DFT results

| Crystal | System | Method | Remark | Work function [eV] |
|---|---|---|---|---|
| MoTiS4 | ultrathin sheet | DFT-PBE | - | 6.11 |
| Ta3SnS8 | ultrathin sheet | DFT-PBEsol | - | 5.24 |
| HfZrSn2Se8 | sheet | DFT-PBE | - | 5.69 |
| WReSSe3 | ultrathin sheet, biaxial in-plane strain ε = +1.5% | DFT (r2SCAN) | doubtful | 4.26 |
| HfZrSe10 | sheet, -0.5% biaxial strain in its plane | DFT (LDA) | - | 5.13 |
| Ti4SeS7 | sheet | DFT-PBEsol | - | 5.67 |
| Zr2P2ClBr | ultrathin sheet, biaxial in-plane strain ε = -2% | DFT-PBEsol | doubtful | 3.96 |
| TiSeTe | ultrathin sheet | DFT-PBE | doubtful | 4.82 |